Simulation summary

polar orthorhombic hafnia (space group Pca2₁, no. 29), complex of a lanthanum-on-hafnium substitution and a silicon-on-hafnium substitution by HSE06 (remark: some electrons of La_Hf–Si_Hf(-3) may be the host's own) -> binding energy (positive if they attract) (La_Hf(-1) + Si_Hf(-2) → La_Hf–Si_Hf(-3)) 0.10 eV